## TiN (Fm-3m), kink in the step along [010] on the (100) surface, unreconstructed, from the vicinal (13 -1 3) surface with kinks 6.3 Å apart and terraces 9.1 Å wide, mean of its two sorts of kink
PBEsol results
remark: the same calculation in r2SCAN+rVV10 missed its lab check
kink formation energy: 566 meV

## Ti (P63/mmc), kink in the close-packed steps (A and B in turn) on the (0001) surface, unreconstructed, from the vicinal (-1 3 -2 18) surface with kinks 7.2 Å apart and terraces 9.0 Å wide, mean of the A and B steps
RPBE on rescaled PBEsol geometries results
remark: the same calculation in r2SCAN+rVV10 missed its lab check; not converged with the slab's thickness or the k-mesh
kink formation energy: 96 meV
mean distance between thermal kinks (estimated at 25 °C for independent kinks): 6.4 nm
mean distance between thermal kinks (estimated at 200 °C for independent kinks): 1.8 nm
mean distance between thermal kinks (estimated at 400 °C for independent kinks): 1.0 nm

## cubic Ni (No. 225), kink on the close-packed B-type step (triangular microfacet) on the (111) surface, using the kinked (13 15 7) surface without reconstruction, kink separation 8.6 Å, terraces of width 7.1 Å
LDA on rescaled PBEsol geometries results
remark: the same calculation in r2SCAN+rVV10 missed its lab check
kink formation energy: 238 meV
mean distance between thermal kinks (estimated at 25 °C for independent kinks): 1300 nm
mean distance between thermal kinks (estimated at 200 °C for independent kinks): 42 nm
mean distance between thermal kinks (estimated at 400 °C for independent kinks): 7.7 nm

## cubic Al (No. 225), kink in a densely packed, square-faceted step of type A on the (111) facet, using the kinked (9 7 13) surface without reconstruction, kink separation 7.1 Å, terraces of width 9.5 Å
r2SCAN+rVV10 on rescaled PBEsol geometries results
remark: this method missed its lab check; not converged with the slab's thickness or the k-mesh
kink formation energy: 86 meV
mean distance between thermal kinks (estimated at 25 °C for independent kinks): 4.3 nm
mean distance between thermal kinks (estimated at 200 °C for independent kinks): 1.5 nm
mean distance between thermal kinks (estimated at 400 °C for independent kinks): 0.91 nm